HSE06 gives monoclinic Ca3Cd2AsP3 (Cm) a ΔHf of -0.85 eV atom⁻¹.
WC predicts that InAlB2P4 (I-42m) (remark: doubtful: it includes the strain energy of another functional's geometry) has a ΔHf of -0.11 eV atom⁻¹.
HSE06 predicts that tetragonal RbAuF4 (P4/mmm) (remark: doubtful: it includes the strain energy of another functional's geometry) has a ΔHf of -1.57 eV atom⁻¹.
HSE06 gives CdAsP (I212121) (remark: doubtful: it includes the strain energy of another functional's geometry) a ΔHf of -0.13 eV atom⁻¹.
PET-OMat-S (machine-learned potential) gives monoclinic Fe5Co3Ni6 (Cm) a ΔHf of 0.00 eV atom⁻¹.
RPA@PBEsol gives XA-type Fe2CoSi (remark: doubtful: it includes the strain energy of another functional's geometry) a ΔHf of -0.30 eV atom⁻¹.
PBEsol gives tetragonal CuRuAl2 (P4/mmm) a ΔHf of -0.45 eV atom⁻¹.
r2SCAN predicts that monoclinic CaCu2SiSe3Te (Cm) (44% unlike-species pairs, Cm ordering) (remark: doubtful: it includes the strain energy of another functional's geometry) has a ΔHf of -0.71 eV atom⁻¹.
PBEsol+D3(BJ) gives tetragonal Au2AlBO4 (I-4) (remark: doubtful: it includes the strain energy of another functional's geometry) a ΔHf of -1.39 eV atom⁻¹.
r2SCAN predicts that tetragonal Ca2SnMg2Se5 (I4mm) has a ΔHf of -1.53 eV atom⁻¹.
RPA@r2SCAN gives rhombohedral Sb2SSe2 (R3m) a ΔHf of -0.25 eV atom⁻¹.
LDA predicts that monoclinic In2GaPAs2 (Pm) (remark: doubtful: it includes the strain energy of another functional's geometry) has a ΔHf of -0.22 eV atom⁻¹.
rev-vdW-DF2 gives monoclinic CrGaSe3 (P2_1/m) (ferromagnetic order) a ΔHf of -0.47 eV atom⁻¹.
r2SCAN predicts that monoclinic NaSbO2 (C2/c) (remark: doubtful: it includes the strain energy of another functional's geometry) has a ΔHf of -1.62 eV atom⁻¹.
r2SCAN gives Ta2Ru5Co (P4/mmm) a ΔHf of -0.17 eV atom⁻¹.
PBEsol predicts that trigonal CsSnPBr6 (P312) has a ΔHf of -0.92 eV atom⁻¹.
r2SCAN predicts that monoclinic ordered Rb1.5K0.5CuAs (Pm) has a ΔHf of -0.43 eV atom⁻¹.
HSE06 predicts that trigonal PbHg4S5 (P3m1) (remark: doubtful: it includes the strain energy of another functional's geometry) has a ΔHf of -0.23 eV atom⁻¹.
r2SCAN gives tetragonal TiMnAg6 (P4/mmm) a ΔHf of 0.12 eV atom⁻¹.
PET-OMAD-S (machine-learned potential) predicts that rhombohedral Pb6CdSTe6 (R3m) has a ΔHf of -0.37 eV atom⁻¹.
HSE06 gives trigonal ScTi3Bi2P2 (P3m1) (26% unlike-species pairs, P3m1 ordering) (remark: doubtful: it includes the strain energy of another functional's geometry) a ΔHf of -0.93 eV atom⁻¹.
r2SCAN+rVV10 predicts that HfPd8 (I4/mmm) has a ΔHf of -0.46 eV atom⁻¹.
SOGGA gives Cd4Zn4Se7Te (Pmm2) (remark: doubtful: it includes the strain energy of another functional's geometry) a ΔHf of -0.52 eV atom⁻¹.
r2SCAN+D3(BJ)-ATM gives Y4SeS2 (R-3m) a ΔHf of -1.97 eV atom⁻¹.